Simulation summary

r2SCAN+rVV10 predicts that VSbSe4 [C2/m] has a quadrupole coupling size (Sb) of 28.7 MHz and a highest NQR line (Sb) of 7.65 MHz.
HSE06 gives NpSe3 [P21/m] a calculated least direct gap of 1.06 eV.
r2SCAN predicts that La5Zn2Al [I4/mcm] has an electrons per atom (filled shells, La 5d) of 2.4, a band centre from the Fermi level (filled shells, La 5d) of -1.23 eV, an electrons per atom (filled shells, La 4f) of 0.1, a band centre from the Fermi level (filled shells, La 4f) of -0.73 eV, an electrons per atom (filled shells, Zn 3d) of 9.9 and a band centre from the Fermi level (filled shells, Zn 3d) of -7.12 eV.
r2SCAN+rVV10 gives Y5SiSe5 [C2/m] a plasma frequency of 2.85 eV, a rms Fermi velocity of 6.34 ×10⁵ m/s, a resistivity times mean free path of 39.1 ×10⁻¹⁶ Ω m², a lowest plasma frequency of 2.56 eV, a highest plasma frequency of 3.22 eV and a resistivity times mean free path along best axis of 31.3 ×10⁻¹⁶ Ω m².
r2SCAN+rVV10 gives Rb2GeBr2F4 [I4/mmm] a distance to the next valence band of 0.00 eV.
r2SCAN+U gives CrTiF6 [P-1] a field gradient Vzz (Cr) of -1.23 ×10²¹ V/m², a field gradient's asymmetry (Cr) of 0.18, a quadrupole coupling size (Cr) of 4.48 MHz, a highest NQR line (Cr) of 2.25 MHz, a field gradient Vzz (Ti) of 8.79 ×10²¹ V/m² and a field gradient's asymmetry (Ti) of 0.20.
r2SCAN+U gives MnPtSbO6 [C2/c] a quadrupole coupling size (Sb) of 101 MHz and a highest NQR line (Sb) of 29.0 MHz.
r2SCAN+U predicts that Cs2TlMoF6 [Fm-3m] has a magnetisation of 0.17 T.
r2SCAN+rVV10 gives KTl3Th2Te6 [C2/m] a formation energy of -1.0 eV per atom.
r2SCAN+rVV10 predicts that ordered In0.5Ga0.5PS4 [P222] has an electrons per atom (filled shells, P 3p) of 2.8, an electrons per atom (filled shells, S 3p) of 4.5 and a band centre from the valence band top (filled shells, S 3p) of -2.40 eV.
r2SCAN shifted to the HSE06 gap gives SrGa2Sb2O7 [R32] a refractive index at long wavelengths of 1.86, an electronic permittivity of 3.44, a refractive index at 589 nm of 1.90, a birefringence at long wavelengths of 0.095, a birefringence at 589 nm of 0.112 and a Abbe number of 25.
r2SCAN predicts that GdNiSb2 [P4/nmm] has a states at the Fermi level per eV per atom of its element (Gd 5d) of 0.48, a states at the Fermi level per eV per atom of its element (Gd 4f) of 0.056, a states at the Fermi level per eV per atom of its element (Ni 3d) of 0.79, a states at the Fermi level per eV per atom of its element (Sb 5s) of 0.028 and a states at the Fermi level per eV per atom of its element (Sb 5p) of 0.37.